Simulation summary

Task: estimate the transition-state theory on optB88-vdW//r2SCAN+rVV10 (no better than guessing on published processes) result for the initial uptake of bis(tert-butylimido)bis(dimethylamido)molybdenum after the inhibitor 3-hexyne (100 Pa; a full layer wherever it stays) on bare W(110) vs. amorphous Si$_{3}$N$_{4}$, NH$_{2}$ and NH densities 4.3 and 4.3 nm⁻² (p$_{precursor}$ = 10 Pa) (remark: r2SCAN+rVV10 missed its lab check on sticking probabilities; first steps on ideal surfaces, not a film's selectivity; one patch of a glass that a learned potential made; the limits are for a further step that takes 1 s or no time; the slab has a lower form; this approach missed its lab check on selectivity; uptake on W(110) is rough).
Answer: lower estimate of log10 of the relative uptake rate, W(110) vs. Si$_{3}$N$_{4}$, at T = 150 °C -48.0, lower estimate of log10 of the relative uptake rate, W(110) vs. Si$_{3}$N$_{4}$, at T = 250 °C -41.6, lower estimate of log10 of the relative uptake rate, W(110) vs. Si$_{3}$N$_{4}$, at T = 350 °C -37.2, orders of magnitude by which uptake on W(110) is faster than on Si$_{3}$N$_{4}$ at 150 °C, upper limit -44.3, orders of magnitude by which uptake on W(110) is faster than on Si$_{3}$N$_{4}$ at 250 °C, upper limit -36.1 and orders of magnitude by which uptake on W(110) is faster than on Si$_{3}$N$_{4}$ at 350 °C, upper limit -30.6